First-principles data

Formula, Symmetry, Functional, net magnetic moment μ [μB/atom]
Y2ScB4N, R-3m, DFT-r2SCAN, 0.00